* C2As2Te (space group P-3m1), Se substituting for Te, 1 in 7: PET-OMat-S (machine-learned potential) (remark: doubtful: it includes the strain energy of another functional's geometry) substitution energy -0.07 eV
* ordered Hf$_{0.75}$Zr$_{0.25}$O$_{2}$ (space group Amm2), Nb on the Hf site (site 1 of 2), on 1 of 6 sublattice sites: PBEsol (remark: doubtful: it includes the strain energy of another functional's geometry) substitution energy 3.61 eV